Calculated properties

r2SCAN meta-GGA run on InAl3AsSb3 (R3m), on the lattice of GaAl3AsSb3 finished: computed direct gap E_g,dir = 0.252 eV
PBEsol0 run on Be₂Zn₃CdSe₂Te₄ (C2, #5), uniaxial [100] strain of +2% finished: computed direct gap E_g,dir = 2.647 eV
PBEsol0 run on In₃GaP₂As₂ (P3m1, #156) finished: computed direct gap E_g,dir = 1.332 eV
HSE06 hybrid DFT run on copper thiophosphate (Cu₃PS₄) (Pmn2₁, #31), (001) biaxial strain, ε = +0.8% finished: computed direct gap E_g,dir = 2.337 eV
r2SCAN meta-GGA run on Sr₃Al₂As₃P (C2, #5) finished: computed direct gap E_g,dir = 1.601 eV
HSE06 hybrid DFT run on K₃TaS₄ (I4̄3m, #217) finished: computed direct gap E_g,dir = 3.511 eV
HISS run on MgZnSn₂O₆ (R3, #146) finished: computed direct gap E_g,dir = 5.263 eV, hole eff. mass (directional harmonic avg.) = 2.243 m₀
HSE06 hybrid DFT run on PbZn₃S₃Te (P3m1, #156), lattice fixed to that of HgZn₃S₃Te finished: computed direct gap E_g,dir = 1.770 eV
HSE06 hybrid DFT run on CdZnTe₂ (Pmc2₁, #26), +3% [100]/[001] shear strain finished: computed direct gap E_g,dir = 1.788 eV
HSE06 hybrid DFT run on GaAl₄P₄As (R3m, #160), lattice fixed to that of GaAl₄P₄Sb finished: computed direct gap E_g,dir = 2.437 eV
DSH run on barium metaphosphate (BaP₂O₆) (P3̄1m, #162), lattice fixed to that of RaP₂O₆ finished: computed direct gap E_g,dir = 8.367 eV
HSE06+D3(BJ) run on AsNS₂F₆ (C2/m, #12) finished: computed direct gap E_g,dir = 3.439 eV
GW (G₀W₀@HSE06) run on AgAsO₃ (C2/m, #12) finished: computed direct gap E_g,dir = 2.600 eV
HSE03 run on spinel cadmium indate, (110) biaxial strain, ε = -1% finished: computed direct gap E_g,dir = 2.413 eV
LC-ωPBE run on InGaAl₄P₂As₄ (Cm, #8), (100) biaxial strain, ε = +3% finished: computed direct gap E_g,dir = 6.518 eV
r2SCANh run on KLaSSe (R3m, #160) finished: computed direct gap E_g,dir = 3.629 eV